Relaxed structures from a DFT study of W substituting for Ni at the Σ5 (210)[001] symmetric tilt grain boundary in fluorite NiSi2

They can include metastable forms and reference structures, such as a clean host or a free molecule. Learned potentials proposed many of the starting structures, and made any amorphous part.

A periodic cell (Ni83Si168W), relaxed in r2SCAN with the first 42 atoms held:
252
Lattice="10.7722 0 0 5.3861 12.0437 0 0 0 25.7388" pbc="T T T"
Si 12.147 4.046 0.102
Si 4.014 4.057 0.12
Ni 2.696 5.966 0.09
Si 9.455 10.068 0.102
Si 12.093 10.079 0.12
Ni 10.775 11.988 0.09
Si 9.263 4.115 0.163
Si 6.57 10.136 0.163
Si 6.797 3.93 0.279
Si 14.876 9.952 0.279
Ni 10.621 0.058 0.409
Ni 7.928 6.08 0.409
Si 1.195 1.73 1.262
Si 4.316 1.717 1.298
Si 9.155 1.817 1.287
Si 12.395 7.739 1.298
Si 6.462 7.84 1.287
Si 9.274 7.751 1.262
Ni 6.696 1.787 1.36
Ni 4.003 7.809 1.36
Ni 10.716 3.628 1.915
Ni 8.023 9.65 1.915
Ni 5.268 3.761 1.99
Ni 13.347 9.783 1.99
Si 3.988 5.501 23.761
Si 6.817 5.533 23.784
Si 9.336 5.643 23.813
Si 12.13 5.596 23.805
Si 12.068 11.523 23.761
Si 9.437 11.618 23.805
Si 14.896 11.555 23.784
Si 6.643 11.665 23.813
Ni 5.478 3.757 24.126
Ni 10.667 3.772 24.136
Ni 7.974 9.794 24.136
Ni 13.557 9.779 24.126
Si 9.615 1.795 24.716
Si 6.922 7.817 24.716
Si 6.573 1.77 24.83
Si 3.88 7.792 24.83
Si 2.765 2.062 25.245
Si 10.844 8.084 25.245
Si 12.14 5.441 2.297
Si 3.982 5.638 2.281
Si 9.447 11.462 2.301
Si 12.061 11.658 2.285
Si 6.72 5.469 2.416
Si 9.37 5.469 2.351
Si 6.678 11.492 2.352
Si 14.8 11.491 2.418
Ni 2.701 1.201 3.007
Ni 10.779 7.224 3.006
Ni 8.149 1.208 3.216
Ni 5.458 7.232 3.213
Si 1.34 2.997 3.637
Si 6.713 2.983 3.588
Si 9.419 9.022 3.636
Si 14.796 9.01 3.583
Si 4.009 3.017 3.683
Si 9.452 3.004 3.726
Si 6.757 9.031 3.725
Si 12.084 9.044 3.677
Ni 2.656 4.856 4.13
Ni 10.734 10.877 4.139
Ni 8.101 4.827 4.186
Ni 5.41 10.852 4.186
Si 1.388 0.569 4.824
Si 4.021 0.591 4.822
Si 9.459 6.596 4.818
Si 12.105 6.618 4.812
Si 6.729 0.563 4.867
Si 9.46 0.559 4.891
Si 4.031 6.59 4.857
Si 6.771 6.586 4.886
Ni 5.375 2.362 5.471
Ni 10.835 2.356 5.484
Ni 8.14 8.389 5.481
Ni 13.456 8.397 5.453
Si 4.026 4.198 5.966
Si 6.738 4.165 5.974
Si 9.454 4.179 5.986
Si 12.146 4.201 5.977
Si 6.759 10.207 5.992
Si 9.454 10.224 5.991
Si 12.104 10.218 5.976
Si 14.823 10.19 5.976
Ni 5.386 5.943 6.648
Ni 10.792 5.971 6.611
Ni 8.101 11.99 6.632
Ni 13.467 11.958 6.661
Si 9.448 1.703 7.231
Si 6.746 7.735 7.222
Si 4.046 7.759 7.232
Si 9.458 7.754 7.24
Si 12.133 7.772 7.244
Si 1.373 1.725 7.251
Si 4.065 1.739 7.274
Si 6.734 1.723 7.256
Ni 8.106 3.535 7.722
Ni 2.707 3.569 7.743
Ni 5.414 9.571 7.734
Ni 10.786 9.592 7.763
Si 6.742 5.29 8.43
Si 9.44 5.329 8.384
Si 12.134 5.35 8.395
Si 6.762 11.352 8.417
Si 9.435 11.369 8.429
Si 4.068 5.316 8.459
Si 12.158 11.334 8.486
Si 14.809 11.314 8.458
Ni 10.782 1.064 9.025
Ni 8.089 7.087 8.99
Ni 13.481 7.123 9.005
Ni 5.414 1.08 9.058
Si 1.352 2.925 9.525
Si 9.445 2.886 9.507
Si 6.778 8.923 9.509
Si 9.407 8.952 9.54
Si 4.049 2.93 9.597
Si 6.786 2.895 9.607
Si 4.066 8.934 9.601
Si 12.122 8.957 9.62
Ni 5.431 4.667 10.202
Ni 10.774 4.707 10.166
Ni 8.096 10.744 10.236
Ni 13.496 10.696 10.258
Si 4.068 6.442 10.826
Si 9.357 6.483 10.847
Si 12.144 6.516 10.791
Si 9.524 0.33 10.942
Si 6.729 0.388 10.92
Si 1.267 0.452 10.898
Si 4.12 0.469 10.879
Si 6.797 6.386 10.887
Ni 2.635 2.197 11.212
Ni 8.196 2.196 11.238
Ni 5.488 8.273 11.21
Ni 10.679 8.259 11.237
Si 9.268 4.17 11.789
Si 12.294 4.175 11.84
Si 6.528 10.225 11.827
Si 9.601 10.232 11.954
Si 5.317 3.915 12.315
Si 13.405 9.936 12.374
Ni 2.705 6.019 12.662
Si 6.707 1.939 12.943
Ni 8.115 5.952 12.906
Si 12.151 7.939 12.935
Si 4.04 7.956 12.919
Ni 5.399 0.007 12.968
Si 4.088 1.925 12.967
Si 9.585 1.908 13.02
Si 6.84 7.937 12.989
Si 1.317 2.04 13.105
Si 9.347 8.073 13.116
Ni 5.522 11.986 13.239
Si 9.554 4.204 14.105
Ni 12.24 4.189 14.101
Si 3.784 4.314 14.109
Si 6.877 4.306 14.077
Si 6.995 10.209 14.136
Si 14.953 10.318 14.12
Ni 9.492 10.188 14.231
Si 11.847 10.257 14.185
Ni 2.84 2.236 14.828
Ni 8.108 2.388 14.757
Si 12.519 6.405 14.82
Ni 5.419 8.42 14.774
Ni 10.912 8.129 14.898
Si 4.117 0.354 15.135
Si 9.159 6.607 15.089
Si 6.71 0.565 15.154
Si 9.466 0.564 15.221
Si 6.732 6.592 15.224
Si 1.357 0.559 15.267
Si 4.079 6.642 15.3
Ni 5.385 4.817 15.858
Ni 13.448 10.837 15.869
W 10.802 5.091 15.995
Ni 8.01 10.835 16.053
Si 1.388 3.014 16.466
Si 4.074 2.986 16.544
Si 6.745 3.007 16.506
Si 9.447 9.049 16.474
Si 14.82 9.072 16.531
Si 9.438 3.073 16.579
Si 12.13 9.027 16.58
Si 6.674 9.074 16.606
Ni 5.422 1.144 16.995
Ni 10.748 1.168 17.044
Ni 13.525 7.242 17.105
Ni 7.986 7.264 17.084
Si 4.062 5.422 17.71
Si 6.699 5.444 17.714
Si 12.136 11.44 17.696
Si 9.423 11.465 17.728
Si 14.762 11.475 17.697
Si 6.706 11.473 17.757
Si 9.333 5.497 17.872
Si 12.219 5.462 17.925
Ni 2.771 3.605 18.387
Ni 7.989 3.63 18.378
Ni 5.318 9.698 18.386
Ni 10.772 9.681 18.368
Si 1.34 1.842 18.842
Si 9.404 1.836 18.845
Si 4.083 1.785 18.859
Si 6.694 1.797 18.862
Si 4.028 7.855 18.919
Si 6.681 7.872 18.897
Si 9.406 7.87 18.878
Si 12.117 7.853 18.908
Ni 8.052 0.041 19.504
Ni 2.695 0.06 19.531
Ni 5.364 6.056 19.514
Ni 10.767 6.111 19.649
Si 9.404 4.293 20.119
Si 6.719 10.325 20.12
Si 14.776 10.309 20.149
Si 4.043 4.242 20.191
Si 6.694 4.26 20.153
Si 12.126 4.267 20.155
Si 9.419 10.296 20.151
Si 12.097 10.283 20.164
Ni 10.748 2.456 20.61
Ni 8.046 8.484 20.636
Ni 5.383 2.404 20.663
Ni 13.455 8.465 20.673
Si 6.733 0.639 21.314
Si 1.35 0.707 21.325
Si 9.4 0.671 21.286
Si 4.027 6.669 21.313
Si 6.712 6.684 21.299
Si 4.002 0.673 21.366
Si 9.412 6.74 21.384
Si 12.092 6.72 21.417
Ni 8.067 4.922 21.906
Ni 5.38 10.961 21.902
Ni 2.677 4.903 21.952
Ni 10.753 10.923 21.951
Si 6.748 3.051 22.435
Si 9.4 3.097 22.404
Si 6.696 9.13 22.415
Si 14.832 9.091 22.438
Si 4.042 3.047 22.515
Si 12.075 3.084 22.505
Si 9.386 9.11 22.516
Si 12.114 9.078 22.529
Ni 2.651 1.31 23.135
Ni 8.077 1.265 23.113
Ni 5.377 7.291 23.108
Ni 10.73 7.34 23.163

A slab (Ni83Si168W), relaxed in r2SCAN with the first 42 atoms held:
252
Lattice="10.7722 0 0 5.3861 12.0437 0 0 0 38.74" pbc="T T F"
Si 4.012 5.509 17.195
Si 6.872 5.541 17.186
Si 9.374 5.605 17.165
Si 12.158 5.59 17.237
Si 12.091 11.531 17.195
Si 6.681 11.626 17.165
Si 9.465 11.612 17.237
Si 14.951 11.562 17.186
Ni 5.518 3.776 17.561
Ni 10.69 3.77 17.592
Ni 7.997 9.792 17.592
Ni 13.597 9.798 17.561
Si 9.658 1.778 18.172
Si 6.965 7.8 18.172
Si 6.601 1.78 18.279
Si 3.908 7.803 18.279
Si 2.777 2.06 18.673
Si 10.856 8.082 18.673
Si 12.164 4.05 19.293
Si 4.039 4.059 19.288
Ni 2.717 5.968 19.281
Si 9.471 10.072 19.293
Si 12.118 10.081 19.288
Ni 10.796 11.989 19.281
Si 9.286 4.133 19.361
Si 6.593 10.155 19.361
Si 6.804 3.947 19.474
Si 14.883 9.969 19.474
Ni 10.624 0.05 19.753
Ni 7.931 6.073 19.753
Si 1.223 1.742 20.458
Si 4.324 1.721 20.476
Ni 6.716 1.801 20.549
Si 9.167 1.834 20.487
Si 12.403 7.743 20.476
Ni 4.023 7.823 20.549
Si 9.302 7.764 20.458
Si 6.474 7.856 20.487
Ni 10.736 3.636 21.116
Ni 8.043 9.658 21.116
Ni 5.267 3.76 21.173
Ni 13.346 9.782 21.173
Si 6.758 7.762 6.422
Si 9.68 1.843 6.532
Si 1.285 1.732 6.606
Si 9.117 8.14 6.72
Ni 8.106 6.014 7.063
Ni 5.472 11.882 7.111
Si 7.084 10.152 7.419
Si 4.352 3.862 7.5
Si 9.452 4.119 7.479
Si 6.758 4.177 7.522
Si 14.646 10.218 7.537
Si 12.177 10.232 7.606
Ni 9.451 10.209 7.662
Ni 2.877 2.238 8.141
Ni 8.032 2.303 8.143
Ni 5.387 8.5 8.103
Ni 10.888 8.392 8.155
Si 4.15 0.395 8.56
Si 6.677 0.48 8.563
Si 12.043 6.611 8.561
Si 4.179 6.736 8.641
Si 9.408 0.509 8.718
Si 6.728 6.606 8.727
Si 9.507 6.594 8.73
Si 1.406 0.531 8.785
W 2.787 4.853 9.241
Ni 5.498 4.78 9.447
Ni 10.748 4.773 9.381
Ni 8.07 10.834 9.51
Ni 13.457 10.836 9.515
Si 12.065 2.894 9.754
Si 4.179 2.848 9.916
Si 6.769 2.947 9.908
Si 9.414 2.982 9.865
Si 4.054 9.047 9.9
Si 6.741 9.032 9.894
Si 12.137 9.016 9.944
Si 9.47 9.063 9.858
Ni 5.444 1.111 10.535
Ni 10.753 1.188 10.546
Ni 8.11 7.225 10.525
Ni 13.494 7.261 10.567
Si 9.451 5.414 11.126
Si 6.784 5.432 11.167
Si 4.138 5.458 11.207
Si 12.062 5.472 11.191
Si 9.457 11.436 11.176
Si 12.14 11.425 11.206
Si 14.817 11.449 11.186
Si 6.731 11.458 11.173
Ni 2.716 3.617 11.75
Ni 8.106 3.606 11.736
Ni 5.404 9.644 11.747
Ni 10.793 9.635 11.798
Si 1.354 1.848 12.293
Si 4.063 1.803 12.287
Si 6.759 1.794 12.301
Si 9.444 1.818 12.324
Si 4.064 7.846 12.323
Si 12.144 7.835 12.325
Si 6.763 7.855 12.303
Si 9.426 7.859 12.317
Ni 8.095 0.033 12.99
Ni 2.706 0.054 12.96
Ni 5.423 6.067 12.972
Ni 10.768 6.07 12.969
Si 6.75 4.247 13.513
Si 9.449 4.256 13.515
Si 12.138 4.256 13.545
Si 6.76 10.291 13.523
Si 14.821 10.27 13.529
Si 4.053 4.25 13.554
Si 9.435 10.286 13.57
Si 12.133 10.266 13.59
Ni 5.407 2.426 14.064
Ni 10.784 2.451 14.094
Ni 8.077 8.477 14.097
Ni 13.493 8.451 14.098
Si 9.433 0.669 14.75
Si 4.066 6.668 14.75
Si 1.378 0.695 14.752
Si 4.035 0.679 14.777
Si 6.754 0.65 14.757
Si 6.747 6.689 14.75
Si 9.443 6.716 14.756
Si 12.118 6.696 14.775
Ni 8.095 4.898 15.272
Ni 5.404 10.929 15.276
Ni 2.705 4.896 15.354
Ni 10.776 10.926 15.369
Si 4.079 3.054 15.938
Si 6.768 3.055 15.854
Si 9.425 3.096 15.855
Si 4.084 9.079 15.866
Si 6.726 9.123 15.86
Si 12.157 9.079 15.947
Si 12.108 3.088 15.952
Si 9.412 9.11 15.956
Ni 2.689 1.305 16.557
Ni 8.094 1.275 16.565
Ni 5.405 7.291 16.56
Ni 10.767 7.327 16.553
Si 12.157 5.449 21.507
Si 4.002 5.647 21.488
Si 9.463 11.471 21.508
Si 12.081 11.67 21.487
Si 9.384 5.471 21.586
Si 6.69 11.494 21.586
Si 6.712 5.463 21.666
Si 14.791 11.486 21.666
Ni 2.716 1.216 22.197
Ni 10.795 7.237 22.196
Ni 8.157 1.229 22.425
Ni 5.464 7.251 22.424
Si 1.355 3.011 22.843
Si 6.722 3.005 22.783
Si 9.435 9.034 22.842
Si 14.801 9.027 22.783
Si 4.016 3.033 22.877
Si 9.463 3.027 22.934
Si 6.77 9.049 22.933
Si 12.095 9.055 22.877
Ni 8.104 4.832 23.442
Ni 2.672 4.868 23.364
Ni 5.41 10.854 23.442
Ni 10.752 10.889 23.364
Si 1.388 0.597 24.017
Si 4.038 0.62 24.007
Si 9.468 6.619 24.016
Si 12.117 6.642 24.007
Si 6.736 0.592 24.079
Si 9.473 0.592 24.11
Si 4.043 6.614 24.078
Si 6.78 6.614 24.109
Ni 5.387 2.395 24.643
Ni 13.466 8.417 24.644
Ni 10.85 2.39 24.691
Ni 8.157 8.412 24.69
Si 4.048 4.214 25.195
Si 6.739 4.182 25.232
Si 9.46 4.192 25.241
Si 12.16 4.22 25.221
Si 6.767 10.214 25.241
Si 9.467 10.242 25.221
Si 12.127 10.236 25.195
Si 14.818 10.204 25.233
Ni 10.802 6.006 25.79
Ni 8.11 12.027 25.79
Ni 5.393 5.98 25.869
Ni 13.472 12.002 25.87
Si 4.072 1.77 26.446
Si 12.151 7.792 26.446
Si 1.395 1.758 26.468
Si 6.737 1.778 26.458
Si 9.443 1.757 26.452
Si 4.044 7.799 26.458
Si 6.75 7.779 26.452
Si 9.473 7.78 26.468
Ni 2.746 3.578 27.004
Ni 8.096 3.552 27.009
Ni 5.403 9.574 27.009
Ni 10.825 9.6 27.004
Si 9.423 5.383 27.587
Si 12.162 5.388 27.581
Si 6.73 11.404 27.587
Si 9.469 11.409 27.581
Si 6.748 5.341 27.678
Si 4.068 5.364 27.678
Si 12.148 11.386 27.679
Si 14.827 11.363 27.678
Ni 10.784 1.122 28.191
Ni 5.408 1.16 28.221
Ni 8.091 7.144 28.191
Ni 13.488 7.182 28.22
Si 1.337 2.938 28.802
Si 9.416 8.96 28.802
Si 4.051 2.945 28.889
Si 9.451 2.914 28.853
Si 6.758 8.936 28.853
Si 12.13 8.967 28.889
Si 6.77 2.968 28.961
Si 4.077 8.99 28.961
Ni 10.787 4.753 29.221
Ni 8.094 10.775 29.221
Ni 5.402 4.744 29.411
Ni 13.481 10.766 29.412
Si 3.985 0.491 29.996
Si 6.825 0.531 30.022
Si 12.064 6.513 29.996
Si 4.132 6.553 30.021
Si 9.498 0.492 30.105
Si 6.805 6.514 30.105
Si 1.238 0.384 30.212
Si 9.317 6.406 30.211
Ni 2.581 2.255 30.549
Ni 10.66 8.277 30.549
Ni 8.193 2.325 30.627
Ni 5.5 8.346 30.627
Si 9.596 4.101 31.179
Si 12.042 4.116 31.161
Si 6.903 10.123 31.179
Si 9.35 10.138 31.161
Si 4.047 4.042 31.254
Si 12.127 10.063 31.254
Ni 2.7 5.904 31.626
Ni 10.779 11.926 31.627
Si 6.528 1.873 32.075
Si 3.835 7.895 32.075
Si 4.156 1.776 32.237
Si 12.234 7.798 32.237

A slab (Ni83Si168W), relaxed in r2SCAN with the first 42 atoms held:
252
Lattice="10.7722 0 0 5.3861 12.0437 0 0 0 38.74" pbc="T T F"
Si 4.012 5.509 17.195
Si 6.872 5.541 17.186
Si 9.374 5.605 17.165
Si 12.158 5.59 17.237
Si 12.091 11.531 17.195
Si 6.681 11.626 17.165
Si 9.465 11.612 17.237
Si 14.951 11.562 17.186
Ni 5.518 3.776 17.561
Ni 10.69 3.77 17.592
Ni 7.997 9.792 17.592
Ni 13.597 9.798 17.561
Si 9.658 1.778 18.172
Si 6.965 7.8 18.172
Si 6.601 1.78 18.279
Si 3.908 7.803 18.279
Si 2.777 2.06 18.673
Si 10.856 8.082 18.673
Si 12.164 4.05 19.293
Si 4.039 4.059 19.288
Ni 2.717 5.968 19.281
Si 9.471 10.072 19.293
Si 12.118 10.081 19.288
Ni 10.796 11.989 19.281
Si 9.286 4.133 19.361
Si 6.593 10.155 19.361
Si 6.804 3.947 19.474
Si 14.883 9.969 19.474
Ni 10.624 0.05 19.753
Ni 7.931 6.073 19.753
Si 1.223 1.742 20.458
Si 4.324 1.721 20.476
Ni 6.716 1.801 20.549
Si 9.167 1.834 20.487
Si 12.403 7.743 20.476
Ni 4.023 7.823 20.549
Si 9.302 7.764 20.458
Si 6.474 7.856 20.487
Ni 10.736 3.636 21.116
Ni 8.043 9.658 21.116
Ni 5.267 3.76 21.173
Ni 13.346 9.782 21.173
Si 6.684 7.418 6.28
Si 9.921 1.611 6.636
Si 9.064 8.162 6.774
Ni 8.132 5.959 7.039
Si 11.613 3.213 7.274
Ni 5.282 11.487 7.321
Si 14.196 10.144 7.408
Si 9.389 4.112 7.48
Si 6.715 4.188 7.523
Si 7.194 10.184 7.481
Si 4.339 4.015 7.58
Ni 9.48 10.227 7.633
Si 11.871 10.355 7.709
Ni 2.294 4.833 7.76
W 5.289 8.6 7.834
Ni 2.826 2.368 8.195
Ni 8.077 2.355 8.166
Ni 10.807 8.331 8.263
Si 4.098 0.465 8.542
Si 3.949 6.481 8.526
Si 1.384 0.575 8.633
Si 6.665 0.609 8.65
Si 9.497 6.523 8.729
Si 6.687 6.619 8.721
Si 12.153 6.621 8.685
Si 9.36 0.517 8.803
Ni 10.879 4.703 9.307
Ni 5.466 4.821 9.475
Ni 8.126 10.872 9.54
Ni 13.347 10.869 9.533
Si 6.722 9.039 9.841
Si 1.409 2.933 9.915
Si 6.777 2.993 9.923
Si 9.448 2.981 9.903
Si 14.753 9.041 9.909
Si 9.427 9.06 9.915
Si 4.09 3.014 9.956
Si 12.13 8.999 9.983
Ni 5.395 1.213 10.54
Ni 8.122 7.196 10.523
Ni 10.777 1.188 10.571
Ni 13.469 7.197 10.554
Si 4.055 5.434 11.122
Si 9.496 5.392 11.085
Si 12.137 5.405 11.109
Si 6.777 5.446 11.173
Si 14.813 11.437 11.161
Si 6.738 11.459 11.15
Si 9.473 11.478 11.198
Si 12.072 11.487 11.233
Ni 8.129 3.628 11.744
Ni 5.402 9.64 11.743
Ni 2.707 3.63 11.784
Ni 10.79 9.639 11.82
Si 1.354 1.827 12.337
Si 4.058 1.821 12.314
Si 6.761 1.824 12.307
Si 9.452 1.821 12.336
Si 4.059 7.837 12.286
Si 6.746 7.836 12.275
Si 9.428 7.846 12.317
Si 12.143 7.831 12.331
Ni 10.79 6.048 12.922
Ni 5.388 6.051 12.949
Ni 8.094 0.035 12.976
Ni 2.712 0.05 12.976
Si 6.751 4.258 13.51
Si 9.457 4.262 13.527
Si 6.753 10.29 13.51
Si 14.825 10.271 13.525
Si 4.051 4.254 13.572
Si 12.134 4.258 13.569
Si 9.424 10.277 13.579
Si 12.141 10.264 13.594
Ni 5.417 2.432 14.077
Ni 10.783 2.451 14.113
Ni 13.503 8.446 14.089
Ni 8.061 8.463 14.083
Si 9.43 0.662 14.746
Si 4.069 6.666 14.747
Si 6.723 6.681 14.733
Si 9.45 6.705 14.726
Si 6.755 0.65 14.758
Si 1.376 0.689 14.763
Si 4.045 0.68 14.785
Si 12.119 6.691 14.758
Ni 8.09 4.906 15.278
Ni 5.403 10.924 15.281
Ni 2.703 4.9 15.37
Ni 10.779 10.918 15.371
Si 4.082 3.059 15.939
Si 6.773 3.057 15.86
Si 9.421 3.102 15.861
Si 4.084 9.076 15.863
Si 6.725 9.114 15.854
Si 9.404 9.105 15.947
Si 12.162 9.078 15.944
Si 12.109 3.089 15.96
Ni 10.767 7.325 16.538
Ni 2.692 1.307 16.558
Ni 8.096 1.274 16.565
Ni 5.403 7.29 16.567
Si 12.156 5.449 21.506
Si 4.002 5.647 21.486
Si 9.463 11.471 21.508
Si 12.081 11.669 21.488
Si 9.384 5.472 21.585
Si 6.691 11.494 21.586
Si 6.711 5.464 21.666
Si 14.79 11.486 21.665
Ni 2.716 1.216 22.197
Ni 10.795 7.238 22.196
Ni 8.157 1.23 22.424
Ni 5.464 7.251 22.425
Si 1.356 3.012 22.843
Si 6.722 3.006 22.782
Si 9.435 9.034 22.843
Si 14.801 9.027 22.782
Si 4.015 3.034 22.876
Si 9.463 3.028 22.934
Si 6.769 9.049 22.934
Si 12.094 9.056 22.877
Ni 8.104 4.833 23.441
Ni 2.671 4.869 23.363
Ni 5.41 10.855 23.441
Ni 10.751 10.891 23.364
Si 1.388 0.597 24.016
Si 4.038 0.621 24.007
Si 9.467 6.62 24.016
Si 12.117 6.643 24.006
Si 6.736 0.593 24.078
Si 9.473 0.593 24.109
Si 4.043 6.615 24.078
Si 6.78 6.615 24.109
Ni 5.386 2.397 24.643
Ni 13.465 8.418 24.643
Ni 10.85 2.39 24.691
Ni 8.157 8.413 24.69
Si 4.048 4.215 25.195
Si 6.739 4.183 25.231
Si 9.46 4.193 25.241
Si 12.16 4.221 25.22
Si 6.767 10.215 25.241
Si 9.467 10.243 25.221
Si 12.127 10.237 25.195
Si 14.818 10.205 25.232
Ni 10.802 6.007 25.789
Ni 8.109 12.028 25.79
Ni 5.392 5.981 25.868
Ni 13.471 12.003 25.869
Si 4.071 1.772 26.445
Si 12.151 7.794 26.445
Si 1.394 1.759 26.468
Si 6.736 1.779 26.458
Si 9.443 1.759 26.452
Si 4.043 7.801 26.458
Si 6.75 7.78 26.451
Si 9.473 7.782 26.468
Ni 2.746 3.58 27.003
Ni 8.095 3.553 27.008
Ni 5.402 9.575 27.009
Ni 10.825 9.601 27.003
Si 9.423 5.384 27.586
Si 12.162 5.389 27.581
Si 6.729 11.405 27.587
Si 9.469 11.411 27.581
Si 6.748 5.342 27.677
Si 4.068 5.366 27.678
Si 12.147 11.388 27.678
Si 14.827 11.364 27.677
Ni 10.784 1.123 28.191
Ni 5.408 1.162 28.22
Ni 8.091 7.145 28.19
Ni 13.487 7.184 28.22
Si 1.336 2.939 28.802
Si 9.415 8.961 28.802
Si 4.05 2.947 28.889
Si 9.45 2.916 28.852
Si 6.757 8.938 28.852
Si 12.13 8.968 28.889
Si 6.769 2.97 28.96
Si 4.076 8.992 28.96
Ni 10.787 4.755 29.22
Ni 8.094 10.776 29.221
Ni 5.401 4.745 29.411
Ni 13.48 10.767 29.411
Si 3.984 0.493 29.995
Si 6.824 0.532 30.021
Si 12.063 6.515 29.995
Si 4.131 6.554 30.021
Si 9.497 0.494 30.105
Si 6.804 6.516 30.104
Si 1.238 0.385 30.211
Si 9.317 6.407 30.211
Ni 2.58 2.256 30.549
Ni 10.66 8.278 30.549
Ni 8.192 2.326 30.626
Ni 5.499 8.348 30.626
Si 9.595 4.103 31.178
Si 12.042 4.117 31.16
Si 6.902 10.125 31.179
Si 9.349 10.139 31.16
Si 4.047 4.043 31.253
Si 12.126 10.065 31.253
Ni 2.699 5.906 31.626
Ni 10.778 11.928 31.626
Si 6.527 1.875 32.074
Si 3.834 7.897 32.074
Si 4.155 1.778 32.236
Si 12.234 7.8 32.236
